Computed values

formula; space group; method; result
HfFe6Ga6; Immm, orthorhombic; r²SCAN; "elastic constant (C44) 53.7 GPa; elastic constant (C55) 89.3 GPa; elastic constant (C66) 61.5 GPa"
β-PrZnPO; R-3m, rhombohedral; r²SCAN; "elastic constant (C11) 190 GPa; elastic constant (C12) 73.8 GPa; elastic constant (C13) 55.0 GPa; elastic constant (C33) 178 GPa; elastic constant (C44) 48.4 GPa; elastic constant (C14) -0.1 GPa"
Y5BS4; I4/m, tetragonal; r²SCAN; "elastic constant (C11) 194 GPa; elastic constant (C12) 46.0 GPa; elastic constant (C13) 29.0 GPa; elastic constant (C33) 235 GPa; elastic constant (C44) 49.9 GPa; elastic constant (C66) 62.9 GPa"
C11H10CrO3; P2_1/m, monoclinic; r2SCAN+rVV10; "elastic constant (C11) 22.6 GPa; elastic constant (C12) 7.9 GPa; elastic constant (C13) 7.6 GPa; elastic constant (C22) 23.4 GPa; elastic constant (C23) 2.5 GPa; elastic constant (C33) 21.9 GPa"
DyCrTeO6; P-31c; r2SCAN+U; "elastic constant (C11) 309 GPa; elastic constant (C12) 134 GPa; elastic constant (C13) 111 GPa; elastic constant (C33) 204 GPa; elastic constant (C44) 92.5 GPa; elastic constant (C15) 24.1 GPa"
Sr2Pt2Ga; Immm, orthorhombic; r²SCAN; "elastic constant (C11) 136 GPa; elastic constant (C12) 57.5 GPa; elastic constant (C13) 47.8 GPa; elastic constant (C22) 127 GPa; elastic constant (C23) 34.1 GPa; elastic constant (C33) 97.7 GPa"
Sr2Ru2Ge2C; C2/m, monoclinic; r²SCAN; elastic constant (C46) 2.8 GPa
ScSbSe3; R3m, rhombohedral; r2SCAN+rVV10; "elastic constant (C11) 94.0 GPa; elastic constant (C12) 29.1 GPa; elastic constant (C13) 17.0 GPa; elastic constant (C33) 50.1 GPa; elastic constant (C44) 16.9 GPa; elastic constant (C14) -5.9 GPa"
BaCrF5; P2_12_12_1, orthorhombic; r2SCAN+U; "elastic constant (C44) 25.9 GPa; elastic constant (C55) 23.9 GPa; elastic constant (C66) 38.1 GPa"
Y2SiO4Se; Pbcm, orthorhombic; r²SCAN; "elastic constant (C44) 60.4 GPa; elastic constant (C55) 54.6 GPa; elastic constant (C66) 70.5 GPa"
Hf4C2BiS; P-6m2, hexagonal; r²SCAN; "elastic constant (C11) 253 GPa; elastic constant (C12) 97.4 GPa; elastic constant (C13) 105 GPa; elastic constant (C33) 262 GPa; elastic constant (C44) 100 GPa"
Sn2SiS4; P2_1/c, monoclinic; r2SCAN+rVV10; "elastic constant (C11) 37.9 GPa; elastic constant (C12) 11.4 GPa; elastic constant (C13) 12.6 GPa; elastic constant (C22) 32.6 GPa; elastic constant (C23) 14.8 GPa; elastic constant (C33) 48.6 GPa"
BiCoF6; P-1, triclinic; r2SCAN+U; "elastic constant (C11) 33.3 GPa; elastic constant (C12) -3.5 GPa; elastic constant (C13) 16.9 GPa; elastic constant (C22) 38.0 GPa; elastic constant (C23) 19.9 GPa; elastic constant (C33) 63.3 GPa"
Ta8NbW2; C2/m, monoclinic; r²SCAN; elastic constant (C46) -0.7 GPa
Ni8Pd; I4/mmm, tetragonal; r²SCAN; "elastic constant (C11) 364 GPa; elastic constant (C12) 105 GPa; elastic constant (C13) 172 GPa; elastic constant (C33) 300 GPa; elastic constant (C44) 131 GPa; elastic constant (C66) 65.2 GPa"
Y2ScPt2In3; Amm2, orthorhombic; r²SCAN; "elastic constant (C11) 116 GPa; elastic constant (C12) 73.6 GPa; elastic constant (C13) 63.9 GPa; elastic constant (C22) 141 GPa; elastic constant (C23) 72.4 GPa; elastic constant (C33) 158 GPa"
CaPtZn2Si; Imm2, orthorhombic; r²SCAN; "elastic constant (C11) 125 GPa; elastic constant (C12) 55.5 GPa; elastic constant (C13) 91.9 GPa; elastic constant (C22) 137 GPa; elastic constant (C23) 75.6 GPa; elastic constant (C33) 143 GPa"
PdGeSb; P2_1/c, monoclinic; r²SCAN; "elastic constant (C11) 124 GPa; elastic constant (C12) 50.4 GPa; elastic constant (C13) 88.2 GPa; elastic constant (C22) 218 GPa; elastic constant (C23) 73.9 GPa; elastic constant (C33) 169 GPa"
NdRuSi2; P2_1/m, monoclinic; r²SCAN; "elastic constant (C11) 248 GPa; elastic constant (C12) 107 GPa; elastic constant (C13) 73.0 GPa; elastic constant (C22) 181 GPa; elastic constant (C23) 85.8 GPa; elastic constant (C33) 247 GPa"
Mn2WSe4; P1, triclinic; r²SCAN; "elastic constant (C24) -0.5 GPa; elastic constant (C25) 1.2 GPa; elastic constant (C26) -2.4 GPa; elastic constant (C34) -5.0 GPa; elastic constant (C35) 0.3 GPa; elastic constant (C36) 1.7 GPa"
Mn3F8·12H2O; P-1, triclinic; r2SCAN+U+rVV10; "elastic constant (C44) 12.3 GPa; elastic constant (C55) 13.6 GPa; elastic constant (C66) 11.6 GPa; elastic constant (C14) 2.1 GPa; elastic constant (C15) -4.8 GPa; elastic constant (C16) -4.2 GPa"
In2S3; P6_1, hexagonal; r2SCAN+rVV10; "elastic constant (C11) 46.6 GPa; elastic constant (C12) 23.7 GPa; elastic constant (C13) 18.3 GPa; elastic constant (C33) 43.5 GPa; elastic constant (C44) 17.1 GPa"
Y4ZnSe2S; P2/m, monoclinic; r²SCAN; "elastic constant (C44) 59.1 GPa; elastic constant (C55) 57.7 GPa; elastic constant (C66) 46.1 GPa; elastic constant (C15) -18.4 GPa; elastic constant (C25) 24.6 GPa; elastic constant (C35) 0.2 GPa"
Tb6IrBr10; P-1, triclinic; r2SCAN+rVV10; "elastic constant (C44) 14.2 GPa; elastic constant (C55) 12.2 GPa; elastic constant (C66) 12.5 GPa; elastic constant (C14) 1.2 GPa; elastic constant (C15) 0.8 GPa; elastic constant (C16) -1.2 GPa"